* tetragonal magnesium germanium diphosphide (MgGeP₂) [I4̄2d, #122], vanadium incorporated on the Mg sublattice, 1/8 substitution: DFT-r2SCAN a 5.747 Å, cell parameter along the c axis 10.57 Å, average distance from the dopant site to its 4 nearest neighbors 2.427 Å, relative variation of the volume per atom -0.704 %
* Ti2HfNb2C5 [R3m], W substituting for Nb (site 2 of 2), 1 in 8: DFT-r2SCAN a 3.149 Å, cell parameter along the c axis 38.48 Å, average distance from the dopant site to its 6 nearest neighbors 2.202 Å, relative variation of the volume per atom -0.504 %